Calculated properties

| Crystal | Case | Method | Remark | out-of-plane strain ε_33 at the film's midplane (reference: bulk at the same in-plane lattice) [%] |
|---|---|---|---|---|
| short-circuited Al(001)/PbTiO3(001)/Al(001) capacitor with a tetragonal P4mm film | thickness 16 cation planes, TiO2 at the lower interface and PbO at the upper, fcc Al at the film's in-plane lattice constant, abrupt interfaces, one domain, P↓ pointing away from the top interface | r2SCAN+rVV10 | not checked against measurements; an electrode reconstructed | -2.5 |